Relaxed structures from a DFT study of a free-standing (110) film of 6 cation layers cut from rutile (P42/mnm) TiO2; 2×1 cell, bare, doped with 1 La for Ti and 1 interstitial H per 38 Å² cell

They can include metastable forms, forms that only their symmetry keeps from distorting, and reference structures, such as a clean host or a free molecule. Many lattices were held, and may come from another functional. Learned potentials proposed many of the starting structures, and made any amorphous part.

A film (1 H, 1 La, 48 O and 23 Ti atoms), relaxed in r2SCAN+rVV10:
73
Lattice="5.9013 0 0 0 6.4826 0 0 0 33" pbc="T T F"
O 0.002 3.218 6.992
O 2.953 3.218 6.992
Ti 1.477 3.215 8.05
Ti 4.428 3.215 8.05
O 1.478 1.196 8.163
O 4.429 1.196 8.164
O 1.478 5.236 8.17
O 4.429 5.236 8.17
Ti 0.002 6.458 8.51
Ti 2.953 6.458 8.51
O 0.003 3.216 9.54
O 2.953 3.216 9.54
O 0.003 6.468 10.299
O 2.953 6.468 10.299
Ti 0.002 3.231 11.357
Ti 2.953 3.231 11.357
O 1.478 1.941 11.547
O 4.429 1.941 11.547
O 1.478 4.509 11.538
O 4.429 4.509 11.538
Ti 1.478 6.476 11.708
Ti 4.428 6.476 11.708
O 0.003 6.464 12.856
O 2.953 6.463 12.856
O 0.002 3.232 13.535
O 2.953 3.232 13.536
Ti 1.475 3.232 14.705
Ti 4.426 3.232 14.705
O 1.478 1.251 14.832
O 4.428 1.251 14.832
O 1.478 5.206 14.845
O 4.43 5.206 14.845
Ti 2.95 6.473 14.995
Ti 5.9 6.475 14.996
O 0.003 3.218 16.078
O 2.953 3.223 16.079
O 0.002 0.005 16.853
O 2.953 0.001 16.853
Ti 2.95 3.24 17.935
Ti 5.9 3.237 17.937
O 1.481 1.967 18.108
O 4.425 1.967 18.108
O 1.475 4.502 18.065
O 4.43 4.503 18.065
Ti 1.472 6.478 18.225
Ti 4.422 6.478 18.225
O 0.001 6.448 19.406
O 2.951 6.446 19.403
O 0.001 3.285 20.048
O 2.952 3.316 20.057
Ti 1.477 3.29 21.215
Ti 4.428 3.29 21.215
O 1.481 1.293 21.317
O 4.421 1.294 21.316
O 1.483 5.222 21.474
O 4.421 5.222 21.474
Ti 2.951 0.009 21.574
Ti 0.001 0.095 21.564
O 0.001 3.188 22.548
O 2.952 3.146 22.641
H 2.952 2.259 23.052
O 0.001 0.236 23.404
O 2.952 0.28 23.403
Ti 0.001 3.309 24.342
O 1.283 4.679 24.692
O 4.621 4.679 24.692
Ti 1.434 0.16 24.875
Ti 4.47 0.16 24.875
O 1.374 2.128 24.996
O 4.53 2.128 24.996
La 2.952 3.668 25.764
O 0.001 0.095 26.008
O 2.952 6.332 25.963

A film (1 H, 1 La, 48 O and 23 Ti atoms), relaxed in r2SCAN+rVV10:
73
Lattice="5.9013 0 0 0 6.4826 0 0 0 33" pbc="T T F"
O 0.001 3.224 6.984
O 2.952 3.224 6.984
Ti 1.477 3.221 8.043
Ti 4.427 3.221 8.043
O 1.476 1.203 8.161
O 4.427 1.203 8.161
O 1.476 5.242 8.168
O 4.427 5.242 8.168
Ti 0.001 6.464 8.508
Ti 2.952 6.464 8.508
O 0.001 3.223 9.532
O 2.952 3.223 9.533
O 0.001 6.474 10.296
O 2.952 6.474 10.296
Ti 0.001 3.235 11.348
Ti 2.952 3.235 11.348
O 1.477 1.949 11.539
O 4.427 1.949 11.539
O 1.476 4.516 11.531
O 4.427 4.516 11.531
Ti 1.477 6.478 11.704
Ti 4.427 6.478 11.704
O 0.001 6.473 12.852
O 2.952 6.472 12.852
O 0.001 3.241 13.529
O 2.951 3.241 13.529
Ti 1.475 3.24 14.699
Ti 4.425 3.24 14.699
O 1.477 1.263 14.831
O 4.426 1.263 14.831
O 1.476 5.217 14.838
O 4.428 5.217 14.838
Ti 0 0 14.992
Ti 2.951 6.481 14.993
O 0.001 3.236 16.074
O 2.952 3.241 16.073
O 0.001 0.011 16.849
O 2.952 0.004 16.85
Ti 0 3.243 17.93
Ti 2.95 3.248 17.929
O 1.48 1.979 18.088
O 4.425 1.979 18.088
O 1.474 4.515 18.077
O 4.43 4.515 18.077
Ti 1.474 0.003 18.223
Ti 4.427 0.003 18.223
O 2.952 0.008 19.406
O 0.001 6.48 19.4
O 0.001 3.244 20.049
O 2.952 3.28 20.042
Ti 1.479 3.231 21.204
Ti 4.426 3.231 21.205
O 1.458 1.298 21.382
O 4.445 1.298 21.382
O 1.484 5.221 21.412
O 4.421 5.221 21.412
Ti 0.001 0.046 21.581
Ti 2.952 6.455 21.57
O 2.952 3.18 22.548
O 0.002 3.317 22.631
H 0.003 4.203 23.03
O 2.952 0.076 23.412
O 0.002 6.467 23.418
Ti 2.953 3.156 24.345
O 1.648 4.487 24.73
O 4.257 4.487 24.73
Ti 1.515 6.478 24.891
Ti 4.391 6.478 24.891
O 1.594 1.946 25.004
O 4.312 1.946 25.003
La 0.002 3.416 25.808
O 0.002 6.212 25.99
O 2.953 6.383 26.016

A film (1 H, 1 La, 48 O and 23 Ti atoms), relaxed in r2SCAN+rVV10:
73
Lattice="5.9013 0 0 0 6.4826 0 0 0 33.1" pbc="T T F"
O 2.944 3.296 7.022
O 5.895 3.296 7.023
Ti 1.471 3.293 8.082
Ti 4.42 3.293 8.082
O 1.469 1.273 8.183
O 4.419 1.273 8.182
O 1.469 5.316 8.186
O 4.419 5.316 8.186
Ti 2.943 0.053 8.52
Ti 5.894 0.052 8.523
O 2.943 3.297 9.572
O 5.894 3.297 9.567
O 2.942 0.059 10.313
O 5.892 0.059 10.313
Ti 2.941 3.313 11.401
Ti 5.892 3.312 11.387
O 1.464 2.014 11.56
O 4.418 2.014 11.561
O 1.464 4.588 11.562
O 4.417 4.588 11.562
Ti 1.471 0.077 11.709
Ti 4.412 0.076 11.71
O 2.94 0.063 12.862
O 5.892 0.063 12.868
O 2.937 3.288 13.559
O 5.889 3.288 13.552
Ti 1.454 3.292 14.748
Ti 4.428 3.292 14.751
O 1.46 5.275 14.832
O 4.415 5.275 14.83
Ti 5.888 0.049 14.934
O 1.459 1.307 14.856
O 4.414 1.307 14.855
Ti 2.938 0.046 14.992
O 2.936 3.301 16.096
O 5.885 3.301 16.103
O 2.935 0.016 16.851
O 5.881 0.014 16.85
O 1.462 1.992 18.049
Ti 2.929 3.262 17.961
O 4.403 1.994 18.055
Ti 5.877 3.259 18.056
O 1.464 4.547 18.118
O 4.4 4.546 18.124
Ti 1.418 0.021 18.165
Ti 4.441 0.021 18.173
O 2.929 0.075 19.409
O 5.882 0.063 19.384
O 2.921 3.17 20.035
O 5.89 3.19 20.043
Ti 1.463 3.24 21.234
Ti 2.928 0.061 21.302
Ti 4.29 3.247 21.349
O 1.444 5.214 21.303
O 4.401 5.218 21.305
O 1.448 1.243 21.507
O 4.395 1.242 21.512
Ti 5.879 6.4 21.616
O 2.923 3.346 22.545
O 5.873 3.319 22.581
H 2.913 5.057 23.259
O 2.921 6.033 23.42
O 5.875 6.222 23.468
Ti 5.879 3.17 24.355
O 1.265 1.784 24.681
O 4.586 1.784 24.68
Ti 1.385 6.319 24.931
Ti 4.461 6.318 24.929
O 1.336 4.348 25.054
O 4.515 4.348 25.051
La 2.927 2.812 25.768
O 2.924 0.166 25.982
O 5.874 6.396 26.078

A film (1 H, 1 La, 48 O and 23 Ti atoms), relaxed in r2SCAN+rVV10:
73
Lattice="5.9013 0 0 0 6.4826 0 0 0 33.5" pbc="T T F"
O 0.012 3.18 6.984
O 2.963 3.18 6.984
Ti 1.489 3.185 8.042
Ti 4.439 3.185 8.042
O 1.486 1.163 8.145
O 4.438 1.163 8.145
O 1.486 5.204 8.135
O 4.438 5.204 8.135
Ti 0.012 6.424 8.473
Ti 2.962 6.424 8.478
O 0.012 3.183 9.532
O 2.962 3.183 9.533
O 0.011 6.411 10.265
O 2.962 6.411 10.265
Ti 0.011 3.165 11.353
Ti 2.962 3.165 11.356
O 1.487 1.886 11.519
O 4.438 1.886 11.519
O 1.487 4.456 11.531
O 4.437 4.456 11.531
Ti 1.479 6.403 11.664
Ti 4.444 6.403 11.665
O 0.011 6.416 12.81
O 2.962 6.416 12.814
O 0.011 3.16 13.535
O 2.962 3.16 13.538
Ti 1.482 3.162 14.719
Ti 4.44 3.162 14.719
O 1.492 1.186 14.805
O 4.431 1.186 14.804
O 1.49 5.142 14.785
O 4.434 5.142 14.785
Ti 2.962 6.401 14.872
Ti 0.012 6.404 14.965
O 0.012 3.167 16.094
O 2.963 3.179 16.098
O 0.011 6.383 16.785
O 2.963 6.38 16.776
Ti 0.012 3.139 17.993
Ti 2.962 3.15 17.968
O 1.497 1.886 18.06
O 4.429 1.886 18.06
O 1.479 4.418 18.114
O 4.446 4.418 18.115
Ti 1.551 6.385 18.124
Ti 4.375 6.385 18.126
O 2.962 6.401 19.279
O 0.012 6.457 19.306
O 0.013 3.04 20.111
O 2.963 3.098 20.155
Ti 0.013 6.4 21.141
Ti 1.478 3.072 21.314
Ti 4.449 3.071 21.314
O 1.27 5.017 21.393
O 4.657 5.016 21.393
O 1.382 1.21 21.575
O 4.545 1.21 21.574
La 2.964 6.057 22.496
O 2.963 3.359 22.754
O 0.012 3.191 22.901
H 0.014 1.379 23.474
O 0.014 0.51 23.916
O 2.964 1.118 24.225
Ti 2.964 3.146 24.612
Ti 0.013 3.822 24.594
O 1.55 4.966 24.695
O 4.378 4.965 24.694
O 1.366 2.537 25.381
O 4.563 2.536 25.381
Ti 1.495 0.424 25.465
Ti 4.436 0.426 25.466
O 2.965 0.16 26.516
O 0.014 0.287 26.509

A film (1 H, 1 La, 48 O and 23 Ti atoms), relaxed in r2SCAN+rVV10:
73
Lattice="5.9013 0 0 0 6.4826 0 0 0 33.8" pbc="T T F"
O 2.945 3.655 6.986
O 5.895 3.658 6.984
Ti 1.47 3.686 8.034
Ti 4.42 3.686 8.034
O 1.474 5.702 8.054
O 4.415 5.702 8.054
O 1.476 1.678 8.168
O 4.413 1.678 8.169
Ti 2.944 0.431 8.437
Ti 5.895 0.427 8.446
O 5.895 3.728 9.542
O 2.944 3.755 9.566
O 2.944 0.337 10.217
O 5.895 0.328 10.199
Ti 5.895 3.622 11.33
Ti 2.944 3.664 11.364
O 1.486 2.376 11.498
O 4.401 2.376 11.498
Ti 1.502 0.427 11.658
Ti 4.386 0.427 11.658
O 1.439 4.875 11.721
O 4.447 4.875 11.72
O 2.944 0.371 12.748
O 5.895 0.528 12.682
O 2.94 2.988 14.187
O 5.891 3.23 14.259
La 5.891 5.826 14.763
O 1.585 0.955 15.404
O 4.295 0.955 15.404
Ti 1.51 2.879 15.386
Ti 4.368 2.879 15.386
O 1.709 4.8 15.698
O 4.172 4.8 15.699
Ti 2.94 6.217 16.01
O 5.892 2.813 16.849
O 2.941 2.797 16.869
H 5.893 0.792 17.289
O 5.893 6.373 17.664
O 2.942 6.351 17.794
Ti 2.942 2.949 18.685
Ti 5.892 3.057 18.68
O 1.463 4.309 18.825
O 4.42 4.309 18.825
O 1.45 1.766 18.972
O 4.434 1.765 18.971
Ti 1.469 6.245 19.126
Ti 4.415 6.246 19.125
O 5.893 6.223 20.263
O 2.942 6.254 20.279
O 2.943 3.085 20.898
O 5.893 3.097 20.901
Ti 1.467 3.062 22.043
Ti 4.418 3.062 22.043
O 1.464 1.103 22.226
O 4.422 1.103 22.226
O 1.471 5.023 22.269
O 4.416 5.023 22.269
Ti 2.943 6.304 22.461
Ti 5.894 6.301 22.462
O 2.943 3.051 23.466
O 5.894 3.054 23.466
O 2.944 6.325 24.268
O 5.895 6.32 24.267
Ti 2.945 3.066 25.252
Ti 5.895 3.068 25.253
O 1.469 1.848 25.616
O 4.421 1.848 25.616
O 1.47 4.294 25.597
O 4.419 4.294 25.597
Ti 1.472 6.31 25.758
Ti 4.421 6.31 25.758
O 2.946 6.306 26.816
O 5.896 6.307 26.815

A film (1 H, 1 La, 48 O and 23 Ti atoms), relaxed in r2SCAN+rVV10:
73
Lattice="5.9013 0 0 0 6.4826 0 0 0 33.8" pbc="T T F"
O 0.002 2.823 7.001
O 2.953 2.826 7.002
O 1.483 0.777 8.065
O 4.423 0.777 8.065
Ti 1.479 2.793 8.051
Ti 4.428 2.793 8.051
O 1.485 4.801 8.184
O 4.421 4.801 8.184
Ti 2.953 6.049 8.447
Ti 0.003 6.053 8.457
O 2.953 2.722 9.581
O 0.002 2.751 9.559
O 2.953 6.147 10.227
O 0.003 6.157 10.209
Ti 0.002 2.86 11.349
Ti 2.953 2.817 11.381
O 1.497 4.106 11.507
O 4.409 4.105 11.507
O 1.449 1.606 11.738
O 4.458 1.606 11.738
Ti 1.513 6.055 11.665
Ti 4.395 6.054 11.665
O 0.003 5.944 12.687
O 2.953 6.11 12.758
O 0.001 3.238 14.243
O 2.952 3.479 14.169
La 0.002 0.645 14.759
Ti 1.523 3.591 15.371
Ti 4.38 3.591 15.371
O 1.597 5.512 15.394
O 4.307 5.512 15.394
O 1.722 1.67 15.688
O 4.182 1.67 15.688
Ti 2.952 0.251 15.997
O 0.002 3.652 16.833
O 2.952 3.67 16.854
H 0.002 5.67 17.274
O 0.002 0.088 17.649
O 2.952 0.112 17.78
Ti 0.002 3.403 18.665
Ti 2.953 3.511 18.669
O 1.474 2.153 18.808
O 4.431 2.153 18.807
O 1.46 4.697 18.957
O 4.445 4.697 18.957
Ti 1.48 0.212 19.111
Ti 4.426 0.213 19.111
O 0.002 0.241 20.248
O 2.953 0.208 20.264
O 0.002 3.364 20.885
O 2.953 3.375 20.882
Ti 1.477 3.406 22.027
Ti 4.428 3.406 22.027
O 1.474 5.358 22.207
O 4.432 5.358 22.207
O 1.48 1.438 22.256
O 4.425 1.438 22.256
Ti 0.002 0.165 22.445
Ti 2.953 0.161 22.444
O 0.002 3.408 23.451
O 2.953 3.41 23.45
O 0.002 0.134 24.25
O 2.953 0.128 24.252
Ti 0.002 3.385 25.237
Ti 2.953 3.386 25.237
O 1.478 2.159 25.579
O 4.427 2.159 25.579
O 1.477 4.605 25.604
O 4.429 4.605 25.604
Ti 1.478 0.14 25.741
Ti 4.427 0.14 25.741
O 0.002 0.148 26.798
O 2.953 0.149 26.799

A film (1 H, 1 La, 48 O and 23 Ti atoms), relaxed in r2SCAN+rVV10:
73
Lattice="5.9013 0 0 0 6.4826 0 0 0 33.9" pbc="T T F"
O 0.001 3.36 7.021
O 2.952 3.358 7.022
Ti 1.478 3.346 8.079
Ti 4.426 3.346 8.079
O 1.478 1.323 8.198
O 4.428 1.323 8.198
O 1.48 5.359 8.255
O 4.426 5.359 8.256
Ti 0.003 0.108 8.581
Ti 2.953 0.114 8.578
O 0.002 3.312 9.553
O 2.953 3.311 9.587
O 0.003 0.159 10.364
O 2.954 0.158 10.368
Ti 0.004 3.309 11.349
Ti 2.954 3.397 11.404
O 1.479 4.65 11.531
O 4.429 4.65 11.531
O 1.467 2.085 11.648
O 4.442 2.085 11.648
Ti 1.488 0.12 11.79
Ti 4.421 0.121 11.79
O 0.004 0.026 12.94
O 2.955 0.089 12.927
H 0.005 4.639 13.4
O 0.005 3.667 13.523
O 2.955 3.464 13.596
O 1.484 1.467 14.875
O 4.426 1.467 14.875
Ti 1.59 3.402 14.891
Ti 4.32 3.402 14.891
O 1.466 5.426 15.038
O 4.445 5.426 15.038
Ti 0.004 0.239 15.213
Ti 2.955 0.161 15.227
O 0.005 3.33 16.064
O 2.955 3.429 16.116
O 2.955 0.303 17.036
O 0.005 0.383 17.014
Ti 0.005 3.429 17.861
O 1.229 4.847 18.166
O 4.682 4.847 18.165
Ti 1.437 0.282 18.501
Ti 4.475 0.282 18.5
O 1.342 2.196 18.46
O 4.57 2.196 18.461
La 2.956 3.777 19.034
O 2.956 6.428 19.624
O 0.005 0.171 19.7
O 0.005 2.919 21.114
O 2.955 2.781 21.188
Ti 1.444 2.868 22.213
Ti 4.466 2.868 22.212
O 1.502 4.894 22.172
O 4.409 4.894 22.172
O 1.467 0.914 22.347
O 4.444 0.914 22.347
Ti 0.005 6.117 22.497
Ti 2.955 6.144 22.529
O 0.005 2.941 23.649
O 2.955 2.953 23.669
O 0.005 6.048 24.299
O 2.955 6.068 24.321
Ti 0.005 2.873 25.432
Ti 2.956 2.877 25.423
O 1.473 1.63 25.711
O 4.438 1.63 25.711
O 1.474 4.088 25.8
O 4.437 4.088 25.8
Ti 1.479 6.104 25.829
Ti 4.432 6.105 25.829
O 0.005 6.128 26.879
O 2.956 6.126 26.879
